Simulation summary

YFe₄Ge₂, (100) slab, ca. 7 Å thick, outermost germanium exchanged for tin by DFT (PBEsol) → mean nearest-neighbour (NN) spacing 2.391 Å, thickness excluding van der Waals radii 7.564 Å, first-neighbor distance from a substitutional site to the film's host atoms 2.550 Å
rhombohedral RuTlF₆ (112̄0) surface (space group R3̄m, No. 166), d_slab = 11.5 Å by DFT (PBEsol) → mean nearest-neighbour (NN) spacing 1.991 Å, slab thickness between the outermost nuclei 10.38 Å, shortest interatomic contact 1.849 Å
rhombohedral Sc₄PtNi₃ (112̄0) surface (space group R3̄m, No. 166), d_slab = 4.5 Å by r2SCAN meta-GGA → mean nearest-neighbour (NN) spacing 2.502 Å, slab thickness between the outermost nuclei 2.386 Å, shortest interatomic contact 2.479 Å
tetragonal ScW (001) surface (space group P4/nmm, No. 129), d_slab = 15.0 Å by r2SCAN meta-GGA → mean nearest-neighbour (NN) spacing 2.779 Å, slab thickness between the outermost nuclei 12.43 Å, shortest interatomic contact 2.678 Å
Mo4Rh5Zn (space group P4/mmm), (110) surface, 3.9 Å film by r2SCAN meta-GGA → mean nearest-neighbour (NN) spacing 2.536 Å, slab thickness between the outermost nuclei 2.358 Å, shortest interatomic contact 2.478 Å
VSnS4 (space group P21/c), (001) surface, 6.2 Å film by DFT (PBEsol) → mean nearest-neighbour (NN) spacing 2.196 Å, slab thickness between the outermost nuclei 6.183 Å, shortest interatomic contact 2.053 Å
monoclinic AgAuS₂ (010) surface (space group C2/m, No. 12), d_slab = 7.2 Å by r2SCAN meta-GGA → mean nearest-neighbour (NN) spacing 2.375 Å, slab thickness between the outermost nuclei 6.916 Å, shortest interatomic contact 2.332 Å
L10 CoNi (110) surface (space group P4/mmm, No. 123), d_slab = 6.9 Å by DFT (PBEsol) → mean nearest-neighbour (NN) spacing 2.365 Å, slab thickness between the outermost nuclei 5.046 Å, shortest interatomic contact 2.350 Å
monoclinic KCl₂ (010) surface (space group C2/m, No. 12), d_slab = 8.6 Å by HSE06 hybrid DFT → mean nearest-neighbour (NN) spacing 2.610 Å, slab thickness between the outermost nuclei 6.903 Å, shortest interatomic contact 2.013 Å
Zr3NbPd2, (110) film, about 10 Å thick ({110} on the underlying cubic axes), with Pt for the outermost Pd by DFT (PBEsol) → mean nearest-neighbour (NN) spacing 2.750 Å, thickness excluding van der Waals radii 7.552 Å, first-neighbor distance from a substitutional site to the film's host atoms 2.687 Å
tetragonal Ti₄AgAl₅ (110) surface (space group P4/mmm, No. 123), d_slab = 8.0 Å by r2SCAN meta-GGA → mean nearest-neighbour (NN) spacing 2.763 Å, slab thickness between the outermost nuclei 6.343 Å, shortest interatomic contact 2.745 Å
alpha-CuAlBr4 (space group P-42c), (101) surface, 5.0 Å film by HSE06 hybrid DFT → mean nearest-neighbour (NN) spacing 2.319 Å, slab thickness between the outermost nuclei 3.665 Å, shortest interatomic contact 2.263 Å
rhombohedral Sc₄Ir₂Pt (101̄1) surface (space group R3̄m, No. 166), d_slab = 3.8 Å by r2SCAN meta-GGA → mean nearest-neighbour (NN) spacing 2.552 Å, slab thickness between the outermost nuclei 3.103 Å, shortest interatomic contact 2.501 Å
rhombohedral MgHf₂C (112̄0) surface (space group R3̄m, No. 166), d_slab = 9.8 Å by r2SCAN meta-GGA → mean nearest-neighbour (NN) spacing 2.429 Å, slab thickness between the outermost nuclei 8.095 Å, shortest interatomic contact 2.097 Å
orthorhombic Sr₂CdSb₂ (100) surface (space group Cmc2₁, No. 36), d_slab = 7.1 Å by HSE06 hybrid DFT → mean nearest-neighbour (NN) spacing 3.003 Å, slab thickness between the outermost nuclei 5.363 Å, shortest interatomic contact 2.794 Å
hexagonal CaVGe₃ (112̄0) surface (space group P6₃/mmc, No. 194), d_slab = 12.3 Å by r2SCAN meta-GGA → mean nearest-neighbour (NN) spacing 2.598 Å, slab thickness between the outermost nuclei 11.91 Å, shortest interatomic contact 2.435 Å
trigonal Zr₃C₂N (101̄0) surface (space group P3̄m1, No. 164), d_slab = 11.4 Å by r2SCAN meta-GGA → mean nearest-neighbour (NN) spacing 2.202 Å, slab thickness between the outermost nuclei 10.05 Å, shortest interatomic contact 2.068 Å
hexagonal YVN₂ (112̄0) surface (space group P6₃/mmc, No. 194), d_slab = 4.6 Å by r2SCAN meta-GGA → mean nearest-neighbour (NN) spacing 1.936 Å, slab thickness between the outermost nuclei 3.553 Å, shortest interatomic contact 1.768 Å
rhombohedral MgLa₂NbO₆ (112̄0) surface (space group R3̄, No. 148), d_slab = 11.4 Å by r2SCAN meta-GGA → mean nearest-neighbour (NN) spacing 2.054 Å, slab thickness between the outermost nuclei 10.79 Å, shortest interatomic contact 1.891 Å
rhombohedral Sc₄Pd₂AuGa (101̄0) surface (space group R3̄m, No. 166), d_slab = 5.4 Å by r2SCAN meta-GGA → mean nearest-neighbour (NN) spacing 2.680 Å, slab thickness between the outermost nuclei 4.167 Å, shortest interatomic contact 2.560 Å
orthorhombic HfPtSi₂ (010) surface (space group Pmn2₁, No. 31), d_slab = 11.4 Å by r2SCAN meta-GGA → mean nearest-neighbour (NN) spacing 2.495 Å, slab thickness between the outermost nuclei 10.64 Å, shortest interatomic contact 2.349 Å
orthorhombic ordered Sr₀.₅Ca₀.₅Ga (010) surface (space group Amm2, No. 38), d_slab = 8.2 Å by DFT (PBEsol) → mean nearest-neighbour (NN) spacing 2.863 Å, slab thickness between the outermost nuclei 6.499 Å, shortest interatomic contact 2.569 Å
BaYb2NiO5 (space group Immm), (100) surface, 5.5 Å film by DFT (PBEsol) → mean nearest-neighbour (NN) spacing 2.131 Å, slab thickness between the outermost nuclei 4.277 Å, shortest interatomic contact 1.861 Å
L12 Pt₃Al (311) surface, d_slab = 5.8 Å by r2SCAN meta-GGA (remark: doubtful: the cells may differ in a second way, such as a distortion that only some of them made, so their differences needn't come from the stated change) → mean nearest-neighbour (NN) spacing 2.543 Å, slab thickness between the outermost nuclei 4.522 Å, shortest interatomic contact 2.423 Å